Simulation summary

IrPtAl3(11-20) (P3m1), 8.4 Å film | DFT (PBE) | mean NN distance: 2.506 Å | distance between the top and bottom atomic planes of the slab: 6.328 Å | shortest interatomic contact: 2.470 Å